Crystal; Symmetry; System; Functional; Remark; Result
Au8Ag; I4/mmm, no. 139; (110) surface, 6.1 Å film; MS0; doubtful: it includes the strain energy of another functional's geometry; surface energy 1.1 J/m²
In2AlN2P; Pm, no. 6; P-site As (AsP) (next to 4 In), 1 in 4; HSE06 hybrid DFT; -; substitutional energy 0.5 eV
K2ZrTaO6; Fm-3m, no. 225; Zr-site Hf (HfZr), 1 in 4; r2SCAN+SOC; -; D(E) averaged from about 0.4 eV below to about 0.4 eV above EF 0.481 states/eV per atom
titanite-type CaGe2O5; C2/c, no. 15; Ca-site Ir (IrCa), 1 in 4; HSE06 hybrid DFT; -; "unit-cell edge length a 6.439 Å; lattice constant b 8.782 Å; lattice parameter c 6.953 Å; average bond length at the dopant site (7 nearest neighbors) 2.405 Å; change in cell volume per atom -1.842 %"
HfTe; P-6m2, no. 187; (11-20) surface, 9.2 Å film; WC+SOC; -; D(E) averaged from about 0.2 eV below to about 0.2 eV above EF 0.612 states/eV per atom
KLiHgF6; P312, no. 149; (11-20) surface, 8.1 Å film; mBEEF; doubtful: it includes the strain energy of another functional's geometry; surface energy 0.2 J/m²
NbWGeSi3; P4mm, no. 99; neutral W-on-Nb antisite defect (WNb), 24-atom cell, from the pure elements; r2SCAN meta-GGA; -; defect formation energy 0.7 eV
Sc10TaGe5; C2/m, no. 12; close pair; HSE06 hybrid DFT; doubtful: it includes the strain energy of another functional's geometry; binding energy Eb of the defect pair (negative for attraction) -0.380 eV